First-principles data

- a-InGaZnO$_4$ terminated by OH at an areal density of 6.9 nm⁻², band of the O-H stretch of OH bonded to two Zn (one mode per cell) at the reacting site after the step O-H* + O-AlMe2* → (O)2AlMe* + CH4 (earlier: AlMe3 monomer binds at O-H and loses Me as CH4), 1.2 nm² surface cell: r2SCAN+rVV10 (remark: not checked against measurements; one small patch, and a learned potential made the glass; noisy force constants; the product may have lower forms) surface-normal component of the infrared intensity per cell 15 km/mol
- β-Si$_3$N$_4$(0001) with 6.0 NH$_2$/nm² and 6.0 NH/nm², band of the bend of NH bonded to two Si (the higher in wavenumber of 2 such; 3 modes per cell) at the reacting site before the step N-H* + HfI4 → N-HfI3* + HI, 1.5 nm² surface cell: DFT (PBEsol) (remark: not checked against measurements; rough, from few k-points) in-plane IR intensity per cell (x + y) 710 km/mol
- SiO$_2$(101) (α-cristobalite, 4.9 NH$_2$/nm²), band of the antisymmetric N-H stretch of weakly hydrogen-bonded NH2 bonded to Hf and Si (one mode per cell) at the reacting site after the step N-H* + HfCl4 → N-HfCl3* + HCl, 1.6 nm² surface cell: DFT (PBEsol) (remark: not checked against measurements; one of several forms of this termination; the product may have lower forms; rough, from few k-points) in-plane IR intensity per cell (x + y) 42 km/mol
- clean Ge(100)-p(2×2) with buckled dimers, band of the rock of CH3 bonded to C (mixed with the skeletal bend at N bonded to two C and Hf; skeletal bend at Hf bonded to two Ge and three N; the 3rd highest in wavenumber of 3 such; one mode per cell) at the reacting site after the step Hf(NEtMe)4 → Hf(NEtMe)3* + NEtMe*, 1.3 nm² surface cell: rev-vdW-DF2 (remark: not checked against measurements; the product may have lower forms) surface-normal component of the infrared intensity per cell 5.2 km/mol
- H-passivated Si(100)-2×1 surface made up of H–Si–Si–H dimers, band of the Ru-C stretch of CH bonded to two C and Ru (mixed with the skeletal bend at CH bonded to two C and Ru; one mode per cell) at the reacting site after the step Si-H* + Ru(EtCp)(dmpd) → Si-Ru(EtCp)* + Hdmpd (dmpd = 2,4-dimethylpentadienyl), 1.2 nm² surface cell: rev-vdW-DF2 (remark: not checked against measurements; the product may have lower forms) surface-normal component of the infrared intensity per cell 0.4 km/mol
- bare (110)-oriented Mo, band of the bend of OH bonded to three Mo (the higher in wavenumber of 2 such; one mode per cell) at the reacting site before the step OH* → O* + H* (earlier: OH is adsorbed alone), 1.1 nm² surface cell: DFT (PBEsol) (remark: not checked against measurements) surface-normal component of the infrared intensity per cell 0.0 km/mol
- OH-terminated monoclinic HfO$_2$(001) (7.6 bridging OH nm⁻²), band of the O-H stretch of weakly hydrogen-bonded OH bonded to two Hf (one mode per cell) at the reacting site before the step O-H* + O-HfCl3* → (O)2HfCl2* + HCl (earlier: HfCl4 binds at O-H and loses Cl as HCl; one surface proton had also moved), 1.1 nm² surface cell: DFT (PBEsol) (remark: not checked against measurements) surface-normal component of the infrared intensity per cell 48 km/mol
- bare (0001)-oriented Ru, band of the C-H stretch of CH bonded to two C and two Ru (one mode per cell) at the reacting site before the step C5H5* → C5H4* + H* (earlier: Cp is adsorbed alone), 1.0 nm² surface cell: rev-vdW-DF2 (remark: not checked against measurements) surface-normal component of the infrared intensity per cell 0.3 km/mol
- hydroxylated α-Al2O3(0001), with 15.3 bridging OH per nm², band of the C-C stretch of CH3 bonded to C (mixed with the rock of CH3 bonded to C; one mode per cell) at the reacting site after the step O-H* + Ru(EtCp)2 → O-Ru(EtCp)* + EtCpH, 1.4 nm² cell: DFT (PBEsol) (remark: not checked against measurements; the product may have lower forms) surface-normal component of the infrared intensity per cell 0.0 km/mol
- OH-terminated monoclinic ZrO$_2$(001) (7.5 bridging OH nm⁻²), band of the bend of OH bonded to two Zr (the 3rd highest in wavenumber of 4 such; 3 modes per cell) at the reacting site before the step O-H* + SiMe3(NMe2) → O-SiMe3* + HNMe2, 1.1 nm² surface cell: rev-vdW-DF2 (remark: not checked against measurements; less sure, as it couples to atoms that were held) surface-normal component of the infrared intensity per cell 62 km/mol